PET-OMat-S (machine-learned potential) predicts that the yttrium nickel borocarbide(100) surface (#139) (7.0 Å film) has a surface energy of 2.05 J/m².
HSE06 gives the (010) surface of Cd2HgTe3 (Cc) (20.7 Å film) a surface energy of 0.18 J/m².
HISS gives the Ba6O5F(010) surface (#12) (11.6 Å film) (remark: doubtful: it includes the strain energy of another functional's geometry) a surface energy of 0.81 J/m².
PBEsol predicts that the (11-20) surface of Y2Ni2Te (P-6m2) (4.0 Å film) has a surface energy of 1.22 J/m².
r2SCAN predicts that the Ba2As(110) surface (#225) (8.2 Å film) has a surface energy of 0.51 J/m².
MACE-MPA-0 (machine-learned potential) gives the Ta2TiO6(001) surface (#136) (13.3 Å film) a surface energy of 1.16 J/m².
r2SCAN gives the (001) surface of EuI2 (Pbca) (8.1 Å film) a surface energy of 0.31 J/m².
HSE06 predicts that the ordered Hf0.25Zr0.5Ti0.25N(110) surface (#99) (9.0 Å film) (remark: doubtful: it includes the strain energy of another functional's geometry) has a surface energy of 1.49 J/m².
r2SCAN predicts that the Fe2IrAl3(110) surface (#123) (8.2 Å film) (remark: doubtful) has a surface energy of 1.59 J/m².
HSE06 predicts that the Si4C(11-20) surface (#166) (7.0 Å film) (remark: doubtful: it includes the strain energy of another functional's geometry) has a surface energy of 1.14 J/m².
r²SCAN+D3(BJ)-ATM predicts that the VAgAl2(110) surface (#123) (5.8 Å film) (remark: doubtful) has a surface energy of 1.69 J/m².
optB86b-vdW gives the (10-11) surface of RaAs2O6 (P-31m) (10.4 Å film) (remark: doubtful: it includes the strain energy of another functional's geometry) a surface energy of 0.71 J/m².
r2SCAN gives the NbSiSb(100) surface (#129) (7.3 Å film) a surface energy of 1.70 J/m².
PBEsol gives the Hf6In2S(111) surface (#225) (21.0 Å film) a surface energy of 2.08 J/m².
LDA predicts that the (10-10) surface of MgRuAs (P-62m) (17.3 Å film) (remark: doubtful: it includes the strain energy of another functional's geometry) has a surface energy of 1.61 J/m².
HSE06 gives the K3NbSe2Te2(110) surface (#42) (16.2 Å film) a surface energy of 0.16 J/m².